DFT results

When interstitial Li in PtS2 (R-3m) is calculated with r2SCAN+rVV10 with HSE06 band edges (remark: further charges may be stable), the number of unpaired electrons (q = +1) is 0.00 and the number of unpaired electrons (q = 0) is 1.